| formula | system | method | remark | result |
|---|---|---|---|---|
| reaction C2H4* + O* → CH2CH* + OH* on the Ir(100) surface | - | harmonic transition-state theory on r2SCAN+rVV10//rev-vdW-DF2 | the same calculation in rev-vdW-DF2 missed its lab check on barriers | log10 of the forward rate constant in s⁻¹ (200 °C, per site at unit coverages) 4.1; log10 of the forward rate constant in s⁻¹ (300 °C, per site at unit coverages) 5.5; log10 of the forward rate constant in s⁻¹ (400 °C, per site at unit coverages) 6.5; log10 of the backward rate constant in s⁻¹ (300 °C, per site at unit coverages) 0.1 |
| the reaction MoF6* → MoF5* + F* on Si-terminated Mo3Si(110) precovered with 14.8 H per nm² | 1.35 nm² cell | harmonic transition-state theory on optB88-vdW//rev-vdW-DF2 | the same calculation in rev-vdW-DF2 missed its lab check on clean surfaces' barriers; may be too fast, as any rise to the separated fragments isn't counted | log10 of the forward rate constant in s⁻¹ (200 °C) 8.7; log10 of the forward rate constant in s⁻¹ (300 °C) 9.4; log10 of the forward rate constant in s⁻¹ (400 °C) 9.9 |
| Si2H6* → SiH3SiH2* + H* on NiSi2(111), Si-terminated, 5.2 CH2CHCH2 nm⁻² precoverage | surface cell area 1.15 nm² | harmonic transition-state theory on RPBE//rev-vdW-DF2 | the surface itself rearranges; the layer rearranges into a lower form than its reference; the layer has a lower arrangement that the search missed; counts from the reactant's rearranged layer; the search may have missed a lower arrangement of the layer; the reactant is unbound in this method, so this means little | log10 of the forward rate constant in s⁻¹ (200 °C) -7.9; log10 of the forward rate constant in s⁻¹ (300 °C) -4.3; log10 of the forward rate constant in s⁻¹ (400 °C) -1.8 |
| *AlHI → *AlH + *I on Ni2Al3(10-11) (Al-terminated) | - | harmonic transition-state theory on r2SCAN+rVV10//rev-vdW-DF2 | the same calculation in rev-vdW-DF2 missed its lab check on barriers; the saddle has no imaginary mode on a rigid slab | log10 of the forward rate constant in s⁻¹ (200 °C) 9.6; log10 of the forward rate constant in s⁻¹ (300 °C) 10.1; log10 of the forward rate constant in s⁻¹ (400 °C) 10.4; log10 of the backward rate constant in s⁻¹ (300 °C, per site at unit coverages) 5.3 |
| reaction chd* → cyclo[CH2CHCHCHCHCH]* + H* on Al/Ru-terminated RuAl(110) | chd: 1,3-cyclohexadiene | harmonic transition-state theory on r2SCAN+rVV10//rev-vdW-DF2 | the same calculation in rev-vdW-DF2 missed its lab check on barriers; the slab's lower magnetic state isn't used | log10 of the forward rate constant in s⁻¹ (200 °C) 13.0; log10 of the forward rate constant in s⁻¹ (300 °C) 13.1; log10 of the forward rate constant in s⁻¹ (400 °C) 13.1; log10 of the backward rate constant in s⁻¹ (300 °C, per site at unit coverages) 6.5; log10 of the reaction probability per collision from the gas (300 °C) 0.0 |
| reaction RuCp(CO)2* → Ru(CO)2* + (Cp)* on Ru(10-11) | - | harmonic transition-state theory on r2SCAN+rVV10//rev-vdW-DF2 | the same calculation in rev-vdW-DF2 missed its lab check on barriers; a much lower path may exist; DFT didn't follow the whole path | log10 of the forward rate constant in s⁻¹ (200 °C) -3.0; log10 of the forward rate constant in s⁻¹ (300 °C) -0.2; log10 of the forward rate constant in s⁻¹ (400 °C) 1.8; log10 of the backward rate constant in s⁻¹ (300 °C, per site at unit coverages) -6.2 |
| the reaction Ni(CO)4* → Ni(CO)3* + CO* on Al/Ni-terminated NiAl(110) precovered with 2.1 CH3CH(CH2)CH3 per nm² | 0.94 nm² cell | harmonic transition-state theory on RPBE//rev-vdW-DF2 | an adsorbed state may be short-lived; no saddle, as the path falls straight to the products; may be too fast, as any rise to the separated fragments isn't counted; the reactant is unbound in this method, so this means little | log10 of the forward rate constant in s⁻¹ (200 °C) 13.0; log10 of the forward rate constant in s⁻¹ (300 °C) 13.1; log10 of the forward rate constant in s⁻¹ (400 °C) 13.1 |
| elementary step RhF6* → RhF5* + F* on the Cl-precovered (7.6 per nm²) Si-terminated RhSi(011) surface of MnP type, axes b < a < c | surface cell area 1.58 nm² | harmonic transition-state theory on r2SCAN+rVV10//rev-vdW-DF2 | the same calculation in rev-vdW-DF2 missed its lab check on clean surfaces' barriers; the layer rearranges into a higher form than its reference, and a lower one may exist; an adsorbed state may be short-lived; it may split as it lands; may be too fast, as any rise to the separated fragments isn't counted | log10 of the forward rate constant in s⁻¹ (200 °C) 10.8; log10 of the forward rate constant in s⁻¹ (300 °C) 11.1; log10 of the forward rate constant in s⁻¹ (400 °C) 11.4 |
| reaction H2* → 2 H* on Al-terminated Al3Ta(110) precovered with 8.6 CH3 per nm² | surface cell area 1.4 nm² | harmonic transition-state theory on optB88-vdW//rev-vdW-DF2 | the same calculation in rev-vdW-DF2 missed its lab check on clean surfaces' barriers; the layer has a lower arrangement that the search missed; the saddle is mainly another motion than the bond's breaking | log10 of the forward rate constant in s⁻¹ (200 °C) 3.5; log10 of the forward rate constant in s⁻¹ (300 °C) 4.7; log10 of the forward rate constant in s⁻¹ (400 °C) 5.6; log10 of the reaction probability per collision from the gas (300 °C, if the layer doesn't block it) -6.8 |
| SiHCl3* → SiCl3* + H* on Rh(100) | - | harmonic transition-state theory on rev-vdW-DF2 | this method missed its lab check on barriers; it probably has a faster way to split; the saddle is mainly another motion than the bond's breaking | log10 of the forward rate constant in s⁻¹ (200 °C) 10.8; log10 of the forward rate constant in s⁻¹ (300 °C) 11.0; log10 of the forward rate constant in s⁻¹ (400 °C) 11.2; log10 of the backward rate constant in s⁻¹ (300 °C, per site at unit coverages) -5.8; log10 of the reaction probability per collision from the gas (300 °C) -0.2 |
| reaction Hf(MeCp)(CH3)* → Hf(CH3)* + (MeCp)* on Hf/N-terminated HfN(100) | - | harmonic transition-state theory on optB88-vdW//rev-vdW-DF2 | the same calculation in rev-vdW-DF2 missed its lab check on barriers; DFT didn't follow the whole path | log10 of the forward rate constant in s⁻¹ (200 °C) -3.6; log10 of the forward rate constant in s⁻¹ (300 °C) -0.8; log10 of the forward rate constant in s⁻¹ (400 °C) 1.2; log10 of the backward rate constant in s⁻¹ (300 °C, per site at unit coverages) 8.9 |
| Ti(N(CH3)2)2(NH3)Cl2* → Ti(N(CH3)2)2(NH3)Cl* + Cl* on the TiN (100) surface with an N/Ti termination | - | harmonic transition-state theory on r2SCAN+rVV10//rev-vdW-DF2 | the same calculation in rev-vdW-DF2 missed its lab check on barriers | log10 of the forward rate constant in s⁻¹ (200 °C) 2.0; log10 of the forward rate constant in s⁻¹ (300 °C) 3.8; log10 of the forward rate constant in s⁻¹ (400 °C) 5.0 |
| SiFI3* dissociation to SiI3* + F* on the CoSi2(110) surface exposing both Co and Si | - | harmonic transition-state theory on rev-vdW-DF2 | this method missed its lab check on barriers; the path may rise further; only an estimate, as no saddle converged; further bonds break past the saddle | log10 of the forward rate constant in s⁻¹ (200 °C) 12.1; log10 of the forward rate constant in s⁻¹ (300 °C) 12.1; log10 of the forward rate constant in s⁻¹ (400 °C) 12.1; log10 of the backward rate constant in s⁻¹ (300 °C, per site at unit coverages) 3.9; log10 of the reaction probability per collision from the gas (300 °C) 0.0 |
| reaction Pt(CH3)2(CO)2* → Pt(CH2)(CH3)(CO)2* + H* on Si-terminated PtSi(011) (axes b < a < c) precovered with 5.7 Cl per nm² | surface cell area 1.58 nm² | harmonic transition-state theory on optB88-vdW//rev-vdW-DF2 | the same calculation in rev-vdW-DF2 missed its lab check on clean surfaces' barriers; the surface itself rearranges; may be too fast, as any rise to the separated fragments isn't counted | log10 of the forward rate constant in s⁻¹ (200 °C) -4.6; log10 of the forward rate constant in s⁻¹ (300 °C) -1.8; log10 of the forward rate constant in s⁻¹ (400 °C) 0.2; log10 of the reaction probability per collision from the gas (300 °C, if the layer doesn't block it) -14.5 |
| AlH3* → AlH2* + H* on Pt(111) | - | harmonic transition-state theory on r2SCAN+rVV10//rev-vdW-DF2 | the same calculation in rev-vdW-DF2 missed its lab check on barriers | log10 of the forward rate constant in s⁻¹ (200 °C) 13.0; log10 of the forward rate constant in s⁻¹ (300 °C) 13.1; log10 of the forward rate constant in s⁻¹ (400 °C) 13.1; log10 of the reaction probability per collision from the gas (300 °C) 0.0 |
| on-surface decomposition of Al(N(CH3)2)3F* to Al(N(CH3)2)2F* and N(CH3)2* on the Al-terminated D023 ZrAl3(110) slab | - | harmonic transition-state theory on optB88-vdW//rev-vdW-DF2 | the same calculation in rev-vdW-DF2 missed its lab check on barriers | log10 of the forward rate constant in s⁻¹ (200 °C) 9.4; log10 of the forward rate constant in s⁻¹ (300 °C) 10.1; log10 of the forward rate constant in s⁻¹ (400 °C) 10.5; log10 of the backward rate constant in s⁻¹ (300 °C, per site at unit coverages) -1.0 |
| surface reaction CH3NCCH* → CH2NCCH* + H* over θ-CuAl2(101) (Al/Cu termination) | - | harmonic transition-state theory on r2SCAN+rVV10//rev-vdW-DF2 | the same calculation in rev-vdW-DF2 missed its lab check on barriers | log10 of the forward rate constant in s⁻¹ (200 °C) 0.7; log10 of the forward rate constant in s⁻¹ (300 °C) 2.8; log10 of the forward rate constant in s⁻¹ (400 °C) 4.4; log10 of the backward rate constant in s⁻¹ (300 °C, per site at unit coverages) 6.2 |
| surface step H2O* + I* → HI* + OH* on an Mo(110) slab carrying 6.2 preadsorbed I atoms per nm² | surface cell area 1.12 nm² | harmonic transition-state theory on RPBE//rev-vdW-DF2 | the path may rise further; only an estimate, as no saddle converged | log10 of the forward rate constant in s⁻¹ (200 °C, per site at unit coverages) 2.1; log10 of the forward rate constant in s⁻¹ (300 °C, per site at unit coverages) 4.0; log10 of the forward rate constant in s⁻¹ (400 °C, per site at unit coverages) 5.3; log10 of the backward rate constant in s⁻¹ (300 °C, per site at unit coverages) 13.1 |
| the reaction cyclo[CH(SiH)CHCHCHCH]* → (Cp)* + SiH* on Si/Ti-terminated C54-TiSi2(131) (axes a < b < c) | - | harmonic transition-state theory on r2SCAN+rVV10//rev-vdW-DF2 | the same calculation in rev-vdW-DF2 missed its lab check on barriers | log10 of the forward rate constant in s⁻¹ (200 °C) 10.3; log10 of the forward rate constant in s⁻¹ (300 °C) 10.6; log10 of the forward rate constant in s⁻¹ (400 °C) 10.8; log10 of the backward rate constant in s⁻¹ (300 °C, per site at unit coverages) 2.4 |
| the reaction Co(CH2CHCH2)(CO)3* → Co(CO)3* + CH2CHCH2* on Co/Si-terminated CoSi(100) precovered with 2.6 N(CH3)2 per nm² | 1.56 nm² cell | harmonic transition-state theory on RPBE//rev-vdW-DF2 | an adsorbed state may be short-lived; the path may rise further; only an estimate, as no saddle converged; may be too fast, as any rise to the separated fragments isn't counted; further bonds break past the saddle; the reactant is unbound in this method, so this means little | log10 of the forward rate constant in s⁻¹ (200 °C) 9.5; log10 of the forward rate constant in s⁻¹ (300 °C) 10.2; log10 of the forward rate constant in s⁻¹ (400 °C) 10.8 |
| reaction Ni(CH2CHCH2)(Cp)* → Ni(Cp)* + CH2CHCH2* on Ni/Si-terminated NiSi(111) precovered with 4.3 I per nm² | surface cell area 1.16 nm² | harmonic transition-state theory on RPBE//rev-vdW-DF2 | the layer rearranges into a higher form than its reference, and a lower one may exist; may be too fast, as any rise to the separated fragments isn't counted; the reactant is unbound in this method, so this means little | log10 of the forward rate constant in s⁻¹ (200 °C) -1.6; log10 of the forward rate constant in s⁻¹ (300 °C) 1.0; log10 of the forward rate constant in s⁻¹ (400 °C) 2.8 |
| reaction SiH2I2* → SiH2I* + I* on Si-terminated IrSi(011) (axes b < a < c) precovered with 5.1 F per nm² | surface cell area 1.57 nm² | harmonic transition-state theory on RPBE//rev-vdW-DF2 | it may split as it lands; the reactant is unbound in this method, so this means little | log10 of the forward rate constant in s⁻¹ (200 °C) 3.9; log10 of the forward rate constant in s⁻¹ (300 °C) 5.3; log10 of the forward rate constant in s⁻¹ (400 °C) 6.4 |